## ordered Sn₀.₀₆₂₅Ge₀.₁₈₇₅Si₀.₇₅ [R3m], biaxially strained by +1.5% in the (0001) plane
PBEsol results
V/N: 21.8 Å3/atom